r2SCAN+rVV10 gives polar orthorhombic (Pca21) Hf0.5Zr0.5O2 with La on 12.5% of the cation sites and compensating vacancies on 3.12% of the O sites ((111) film at 0% biaxial strain, one quasi-random Hf14Zr14La4O62 cell, single domain, axis 1 the long one and 3 along the polarization as counted from fluorite) (remark: not checked against measurements; functionals disagree widely) an effective thin-film piezoelectric coefficient d33,f (substrate-clamped, along the surface normal) of -3.54 pm/V.
r2SCAN+rVV10 predicts that the polar Pca2₁ phase of ZrO2 with 6.25 cat.% La and 6.25 cat.% Ta (one Zr28La2Ta2O64 quasi-random supercell as a single-domain (001) film, equibiaxial strain of -2%, Voigt axes set with 1 on the long axis and 3 on the polarization vector counted from the fluorite structure) (remark: not checked against measurements) has an effective thin-film piezoelectric coefficient d33,f (substrate-clamped, along the surface normal) of -3.52 pm/V.
r2SCAN+rVV10 gives the polar Pca2₁ phase of Hf0.5Zr0.5O2 with 6.25 cat.% Ga and compensating vacancies on 1.56% of O sites (one Hf15Zr15Ga2O63 quasi-random supercell as a single-domain (111) film, equibiaxial strain of 0%, Voigt axes set with 1 on the long axis and 3 on the polarization vector counted from the fluorite structure) (remark: not checked against measurements) an effective thin-film piezoelectric coefficient d33,f (substrate-clamped, along the surface normal) of -3.23 pm/V.
DFT (r2SCAN) gives wurtzite ZnO with Cd on 25% of the cation sites ((0001) film at +2% biaxial strain, one quasi-random Zn36Cd12O48 cell, single domain) (remark: the same calculation in r2SCAN+rVV10 missed its lab check) an effective thin-film piezoelectric coefficient d33,f (substrate-clamped, along the surface normal) of 11.72 pm/V.
r2SCAN+rVV10 gives polar orthorhombic (Pca21) ZrO2 with Ce on 6.25% of the cation sites ((111) film at -3% biaxial strain, one quasi-random Zr30Ce2O64 cell, single domain, axis 1 the long one and 3 along the polarization as counted from fluorite) (remark: not checked against measurements) an effective thin-film piezoelectric coefficient d33,f (substrate-clamped, along the surface normal) of -6.50 pm/V.
DFT (r2SCAN) gives the polar Pca2₁ phase of HfO2 with 6.25 cat.% Sc and compensating vacancies on 1.56% of O sites (one Hf30Sc2O63 quasi-random supercell as a single-domain (001) film, equibiaxial strain of 0%, Voigt axes set with 1 on the long axis and 3 on the polarization vector counted from the fluorite structure) (remark: not checked against measurements) an effective thin-film piezoelectric coefficient d33,f (substrate-clamped, along the surface normal) of -2.80 pm/V.
DFT (r2SCAN) predicts that the polar Pca2₁ phase of HfO2 with 3.12 cat.% Ca and compensating vacancies on 1.56% of O sites (one Hf31CaO63 quasi-random supercell as a single-domain (001) film, equibiaxial strain of -2%, Voigt axes set with 1 on the long axis and 3 on the polarization vector counted from the fluorite structure) (remark: not checked against measurements) has an effective thin-film piezoelectric coefficient d33,f (substrate-clamped, along the surface normal) of -1.35 pm/V.
r2SCAN+rVV10 predicts that the polar Pca2₁ phase of ZrO2 with 6.25 cat.% Sc and compensating vacancies on 1.56% of O sites (one Zr30Sc2O63 quasi-random supercell as a single-domain (111) film, equibiaxial strain of +2%, Voigt axes set with 1 on the long axis and 3 on the polarization vector counted from the fluorite structure) (remark: not checked against measurements) has an effective thin-film piezoelectric coefficient d33,f (substrate-clamped, along the surface normal) of 1.16 pm/V.
r2SCAN+rVV10 gives the polar Pca2₁ phase of Hf0.5Zr0.5O2 with 3.12 cat.% Sr and compensating vacancies on 1.56% of O sites (one Zr16Hf15SrO63 quasi-random supercell as a single-domain (111) film, equibiaxial strain of 0%, Voigt axes set with 1 on the long axis and 3 on the polarization vector counted from the fluorite structure) (remark: not checked against measurements) an effective thin-film piezoelectric coefficient d33,f (substrate-clamped, along the surface normal) of -2.61 pm/V.
DFT (LDA) gives the polar Pca2₁ phase of HfO2 with 6.25 cat.% La and compensating vacancies on 1.56% of O sites (one Hf30La2O63 quasi-random supercell as a single-domain (111) film, equibiaxial strain of +1%, Voigt axes set with 1 on the long axis and 3 on the polarization vector counted from the fluorite structure) (remark: not checked against measurements) an effective thin-film piezoelectric coefficient d33,f (substrate-clamped, along the surface normal) of -1.64 pm/V.
DFT (LDA) gives wurtzite AlN doped with 25% Sc on the cation sites ((0001) film, 0% biaxial strain, one Al36Sc12N48 SQS, single-domain) (remark: not checked against measurements) an effective thin-film piezoelectric coefficient d33,f (substrate-clamped, along the surface normal) of 10.86 pm/V.
r2SCAN+rVV10 predicts that the polar Pca2₁ phase of ZrO2 with 6.25 cat.% Gd and compensating vacancies on 1.56% of O sites (one Zr30Gd2O63 quasi-random supercell as a single-domain (111) film, equibiaxial strain of +1%, Voigt axes set with 1 on the long axis and 3 on the polarization vector counted from the fluorite structure) (remark: not checked against measurements) has an effective thin-film piezoelectric coefficient d33,f (substrate-clamped, along the surface normal) of 0.25 pm/V.
DFT (LDA) predicts that polar orthorhombic (Pca21) HfO2 with Gd on 6.25% of the cation sites and compensating vacancies on 1.56% of the O sites ((111) film at +3% biaxial strain, one quasi-random Hf30Gd2O63 cell, single domain, axis 1 the long one and 3 along the polarization as counted from fluorite) (remark: not checked against measurements; functionals disagree widely) has an effective thin-film piezoelectric coefficient d33,f (substrate-clamped, along the surface normal) of 1.49 pm/V.
DFT (r2SCAN) predicts that the polar Pca2₁ phase of Hf0.5Zr0.5O2 with 6.25 cat.% Y and compensating vacancies on 1.56% of O sites (one Hf15Zr15Y2O63 quasi-random supercell as a single-domain (111) film, equibiaxial strain of +3%, Voigt axes set with 1 on the long axis and 3 on the polarization vector counted from the fluorite structure) (remark: not checked against measurements; the polar phase is strongly distorted) has an effective thin-film piezoelectric coefficient d33,f (substrate-clamped, along the surface normal) of 2.66 pm/V.
DFT (LDA) predicts that wurtzite GaN with La on 8.33% of the cation sites ((0001) film at +2% biaxial strain, one quasi-random Ga44La4N48 cell, single domain) (remark: the same calculation in r2SCAN+rVV10 missed its lab check) has an effective thin-film piezoelectric coefficient d33,f (substrate-clamped, along the surface normal) of 3.96 pm/V.
r2SCAN+rVV10 gives the polar Pca2₁ phase of Hf0.5Zr0.5O2 with 6.25 cat.% Si (zero stress, single Hf15Zr15Si2O64 SQS, single domain, axis 1 ∥ long axis, axis 3 ∥ P (fluorite reference)) (remark: not checked against measurements) a clamped-film piezoelectric coefficient d33,f along c of -4.98 pm/V.
hybrid DFT (HSE06) gives wurtzite-structure ZnO containing 25 at.% lithium and 25 at.% scandium relative to total cations (σ = 0, monodomain, single SQS configuration, Zn24Li12Sc12O48) (remark: the same calculation in r2SCAN+rVV10 missed its lab check) a clamped-film piezoelectric coefficient d33,f along c of 26.06 pm/V.
DFT (r2SCAN) predicts that the polar Pca2₁ phase of Hf0.5Zr0.5O2 with 12.5 cat.% Ga and compensating vacancies on 3.12% of O sites (one Hf14Zr14Ga4O62 quasi-random supercell as a single-domain (001) film, equibiaxial strain of 0%, Voigt axes set with 1 on the long axis and 3 on the polarization vector counted from the fluorite structure) (remark: not checked against measurements; the polar phase is strongly distorted) has an effective thin-film piezoelectric coefficient d33,f (substrate-clamped, along the surface normal) of -3.28 pm/V.
DFT (LDA) gives the polar Pca2₁ phase of ZrO2 with 3.12 cat.% Mg and compensating vacancies on 1.56% of O sites (one Zr31MgO63 quasi-random supercell as a single-domain (001) film, equibiaxial strain of 0%, Voigt axes set with 1 on the long axis and 3 on the polarization vector counted from the fluorite structure) (remark: not checked against measurements) an effective thin-film piezoelectric coefficient d33,f (substrate-clamped, along the surface normal) of -4.29 pm/V.
r2SCAN+rVV10 gives wurtzite ZnO with Mg on 16.7% of the cation sites ((0001) film at 0% biaxial strain, one quasi-random Zn40Mg8O48 cell, single domain) (remark: this method missed its lab check) an effective thin-film piezoelectric coefficient d33,f (substrate-clamped, along the surface normal) of 6.53 pm/V.
hybrid DFT (HSE06) predicts that polar orthorhombic (Pca21) HfO2 with Al on 12.5% of the cation sites and compensating vacancies on 3.12% of the O sites, with the dopants filling adjacent cation planes in turn, normal to the polar phase's c axis (stress-free, Hf28Al4O62 cell, single domain, axis 1 the long one and 3 along the polarization as counted from fluorite) (remark: not checked against measurements) has a clamped-film piezoelectric coefficient d33,f along c of -4.63 pm/V.
r2SCAN+rVV10 gives polar orthorhombic (Pca21) Hf0.5Zr0.5O2 with Sc on 18.8% of the cation sites and compensating vacancies on 4.69% of the O sites (stress-free, one quasi-random Hf13Zr13Sc6O61 cell, single domain, axis 1 the long one and 3 along the polarization as counted from fluorite) (remark: not checked against measurements; the polar phase is strongly distorted; a more distorted form of the stress-free polar phase is lower; functionals disagree widely) a clamped-film piezoelectric coefficient d33,f along c of 0.38 pm/V.
DFT (LDA) gives wurtzite GaN ((0001) film at -3% biaxial strain, single domain) (remark: not checked against measurements) an effective thin-film piezoelectric coefficient d33,f (substrate-clamped, along the surface normal) of 1.10 pm/V.
DFT (r2SCAN) predicts that wurtzite-structure AlN containing 16.7 at.% magnesium and 16.7 at.% hafnium relative to total cations ((0001) film, 0% biaxial strain, one Al32Mg8Hf8N48 SQS, single-domain) (remark: the same calculation in r2SCAN+rVV10 missed its lab check) has an effective thin-film piezoelectric coefficient d33,f (substrate-clamped, along the surface normal) of 9.75 pm/V.